Simulation summary

## vacuum-separated HfO2 (101) slab containing 6 cation planes and constructed from the tetragonal structure (space group P42/nmc), 3.6 × 3.6 × 5.2 Å cell setting, adsorbate-free, 1 Hf-site Ca dopant(s) and 1 vacant O site(s) per 45 Å² cell, dopants at mid-thickness
r2SCAN+rVV10 results
remark: not checked against measurements; the doped film is only metastable
mean effective coordination number (ECoN) of Ca: 7.6
mean Ca bond distance: 2.385 Å
mean net atomic charge of Ca from Bader analysis: 1.60 e
smallest separation between calcium and a vacant oxygen site: 4.07 Å
average change in bond vectors far from the dopants: 0.13 Å